First-principles data

[r2SCAN+D4] L12 Au3Cu: mean magnitude of the group velocity on the Fermi surface = 8.980 10⁵ m/s
[rev-vdW-DF2] AuCu3-type LaPd3: mean magnitude of the group velocity on the Fermi surface = 7.573 10⁵ m/s
[DFT-PBE] AlNbN2 in R-3m (remark: doubtful): mean magnitude of the group velocity on the Fermi surface = 4.609 10⁵ m/s
[DFT-PBEsol] zirconium(III) nitride (ZrN) in P63/mmc (remark: doubtful): mean magnitude of the group velocity on the Fermi surface = 4.612 10⁵ m/s
[DFT (LDA)] CoPdGeSi in P4mm: mean magnitude of the group velocity on the Fermi surface = 3.569 10⁵ m/s
[DFT-PBE] titanium monosulphide (TiS) in P-6m2: mean magnitude of the group velocity on the Fermi surface = 2.294 10⁵ m/s
[DFT-PBE] L12 ScIn3 (remark: doubtful): mean magnitude of the group velocity on the Fermi surface = 5.895 10⁵ m/s
[DFT (LDA)] AgAl in R-3m (remark: doubtful): mean magnitude of the group velocity on the Fermi surface = 8.485 10⁵ m/s
[DFT-r2SCAN] NbRu2Ti in Fm-3m: mean magnitude of the group velocity on the Fermi surface = 3.587 10⁵ m/s
[PW91] PtCu in P-6m2: mean magnitude of the group velocity on the Fermi surface = 7.407 10⁵ m/s
[rev-vdW-DF2] titanium(IV) telluride (TiTe2) in R3m: mean magnitude of the group velocity on the Fermi surface = 2.473 10⁵ m/s
[DFT-r2SCAN] hexagonal close-packed nickel (remark: doubtful): mean magnitude of the group velocity on the Fermi surface = 2.418 10⁵ m/s